Calculated properties

The reaction H2O(g) → OH* + H* (dissociative adsorption) at neighbouring atoms of two dimers in one row (bare Si and bare Si) on clean Si(001)-(2×1) (2.36 nm² slab cell) was studied in r2SCAN+rVV10 (remark: the path was followed in a higher electronic state), where its zero-point correction to the reaction energy (from the separated reactants to the product) equals 0.02 eV.